Simulation summary

Q: What does DFT-PBEsol give for MnFe2Pd4Ni5 (Pmm2) (+2% (001) biaxial strain)?
A: The DOS within ~0.4 eV of EF is 0.844 states/eV per atom, the electron spin polarization in an energy window around EF is -43.85 %, the largest single-site spin moment (m_max) is 3.457 μ_B, the total energy per atom referenced to zero strain is 7.346 meV per atom and the avg. in-plane stress (+ = tension) is 4.660 GPa.

Q: What does SevenNet-0 (machine-learned potential) give for CdHfSi2O7 (C2)?
A: The frequency of the lowest Γ-point optical mode (negative values denote imaginary frequencies) is 20.36 cm-1.

Q: What does DFT-PBEsol give for Li2HfMoO6 (R3) (remark: doubtful)?
A: The me* is 1.31 m_0.

Task: estimate the GW (G₀W₀@PBEsol) result for TiSiC2 (P3m1).
Answer: calculated minimum direct band gap 1.772 eV

Task: estimate the LAK result for GaInY2As4 (P4/mmm).
Answer: DOS within ~0.2 eV of EF 0.351 states/eV per atom

Task: estimate the HSE06@PBE result for cubic perovskite CaSnO3 (Pm-3m).
Answer: calculated minimum direct band gap 4.018 eV

Task: estimate the Stillinger-Weber (force field) result for CdZnSeTe (P3m1).
Answer: average volume per atom 28 A^3/atom

Q: What does PET-OMat-S (machine-learned potential) give for Zr3Sn3N8 (R-3m)?
A: The average volume per atom is 14 A^3/atom.

Task: estimate the GFN1-xTB (tight binding) result for δ′-dititanium nitride (I41/amd) (-0.75% (001) biaxial strain).
Answer: total energy per atom referenced to zero strain 0.855 meV per atom and avg. in-plane stress (+ = tension) -1.709 GPa

Task: estimate the HSEsol result for Na4LiF5 (I4/mmm) (+2% (001) biaxial strain).
Answer: calculated energy gap 7.9 eV

Task: estimate the DFT-PBE result for MgCu2SnTe4 (I-4).
Answer: unit cell dimension a 6.269 Å, lattice constant c 12.54 Å, ρ_calc 5.258 g/cm^3 and average nearest-neighbour interatomic distance 2.659 Å

Task: estimate the MACE-MPA-0 (machine-learned potential) result for TaSi4CGe4 (Imm2).
Answer: average volume per atom 19 A^3/atom